Our DFT code (r²SCAN) gives WS2:Nb ([Nb] = 10^20.7 cm⁻³, growth temperature 1100 °C, anion share 1) (remark: an upper limit) a log₁₀ of the charge carried by compensating defects in e per cm³ of 12.
DFT (r2SCAN) gives BaAuSi (P6_3/mmc, no. 194) a cell volume per atom of 27 Å^3/atom.
DFT (r2SCAN) predicts that hexagonal Laves phase Mn2Co3Ge (P63/mmc) has a largest site-resolved magnetic moment of 3.84 Bohr magnetons, a modulus of the electron spin polarization P(EF) of 62 % and an energy advantage of parallel spin alignment over the best alternative arrangement of 22 meV per magnetic atom.
r²SCAN+rVV10 gives ordered ZnTe0.2Se0.8 (I-4, no. 82) a calculated Eg of 1.8 eV.
hybrid DFT (HSE06) gives PbS2O6F2 (P-3) a calculated Eg of 5.6 eV.
DFT (r2SCAN) predicts that LuCuS2 (P3m1) has a formation energy from the elements of -1.6 eV/atom.
DFT (r2SCAN) predicts that RbLuW2O8 (P-3m1, no. 164) has a magnetization M of 0.0 μ_B/atom.
DFT (PBE) predicts that the LiLa3 (100) surface (Pm-3m, no. 221) has a surface formation energy of 0.7 J m-2.
Our DFT code (PBEsol) predicts that Al2O3: the α-Al2O3(0001) surface with 1 C, 1 F, 1 O and 1 H added, structure 484248 has an energy relative to the initial configuration of -8.24 eV.
DFT (r2SCAN) predicts that AgRhF4 (P2_1/c, no. 14) has a mass density of 5.88 g cm⁻³, an energy above the convex hull of competing phases of 10 meV per atom and a cohesive energy of 3.58 eV/atom.
G0W0@r²SCAN predicts that BaSnI4 (C2/m, no. 12) has a calculated G0W0 band gap of 3.57 eV.
r²SCAN+rVV10 gives CrTiO5 (Cmc2_1, no. 36) a mass density of 2.85 g cm⁻³, an energy above the convex hull of competing phases of 6 meV per atom and a cohesive energy of 5.69 eV/atom.
r²SCAN+rVV10 gives the chalcopyrite CuAlS2 (101) surface (against: water) an IE (semilocal DFT) of 5.61 eV and a semi-local DFT electron affinity (EA) of 3.38 eV.
DFT (r2SCAN) gives LaAlSi2 (P-3m1) a formation energy from the elements of -0.6 eV/atom.
DFT (r2SCAN) gives ZrRhGe (Pnma, no. 62) a mass density of 8.84 g cm⁻³, an energy above the convex hull of competing phases of -94 meV per atom, a cohesive energy of 6.01 eV/atom and a total density of states (TDOS) at EF of 0.62 per eV per atom.
DFT (r2SCAN) gives BaIr2B2 (I4/mmm, no. 139) a mass density of 10.16 g cm⁻³, an energy above the convex hull of competing phases of -46 meV per atom, a cohesive energy of 6.34 eV/atom and a total density of states (TDOS) at EF of 0.23 per eV per atom.
DFT (PBE) gives Th2Ge (I4/mcm, no. 140) a magnetization M of 0.0 μ_B/atom.
hybrid DFT (HSE06) gives KBa3(N3)Te3 (P2/m) a calculated Eg of 2.5 eV.
r²SCAN+rVV10 predicts that the LiPdIn2 (111) surface (Fm-3m, no. 225) has a surface formation energy of 0.9 J m-2.
DFT (r2SCAN) predicts that TlPb2Br4Cl3 (C2/m, no. 12) has a formation energy from the elements of -1.0 eV/atom.
DFT (r2SCAN) predicts that Sr2AgO2At (R-3m, no. 166) has a cell volume per atom of 26 Å^3/atom.
DFT (r2SCAN) gives Hf2ON2 (Ibca) a formation energy from the elements of -2.5 eV/atom.
Our DFT code (r²SCAN) predicts that a crystal of ZnTe with arsenic doping of 10^20.47 per cm³, thermally annealed at 450 °C following 1000 °C growth at anion share 0.22 under hydrogen at 10^−1 bar has a log10 of the free hole concentration p in cm⁻³ of 20.47, a log10 dopant solubility [cm^-3] of 20.49 and a supersaturation of the dopant of -0.0110 eV.
r²SCAN+D4 gives Mo2O5Cl2 (C2/m) a magnetization M of 0.0 μ_B/atom.
DFT (r2SCAN) predicts that PaOs3B (Pm-3m, no. 221) has a magnetization M of 0.0 μ_B/atom.
DFT (r2SCAN) gives LiAc2TaO6 (R-3, no. 148) a mass density of 9.22 g cm⁻³, an energy above the convex hull of competing phases of -23 meV per atom and a cohesive energy of 6.75 eV/atom.
Our DFT code (PBEsol) gives SiC: 4H-SiC with 2 Cl and 1 H added, in charge state +2, structure 39a844 an energy relative to the initial configuration of -1.03 eV.
DFT (PBEsol) gives LaAgPb (P63mc) a cell volume per atom of 26 Å^3/atom.
VASP (LAK) gives Ga2In2AsSb3/InAs (cation first, ε = −1% in InAs) (remark: positive if it keeps its carrier in the second material) a VB offset of -0.655 eV and a CBO of 0.142 eV.
DFT (r2SCAN) gives Sc2Mo3O12 (Pbcn) a mass density of 3.06 g cm⁻³, an energy above the convex hull of competing phases of -67 meV per atom and a cohesive energy of 6.14 eV/atom.
DFT (r2SCAN) gives the (011) surface of ReIr (Pmma) a surface formation energy of 3.5 J m-2.
DFT (r2SCAN) predicts that AcSi2P2N7 (Pmn2_1, no. 31) has a mass density of 5.17 g cm⁻³, an energy above the convex hull of competing phases of 70 meV per atom and a cohesive energy of 5.59 eV/atom.